First-principles data

Calculations on NaCo2InF8 (space group Cmmm) with r²SCAN+U yield a net magnetization of 0.00 μB/atom.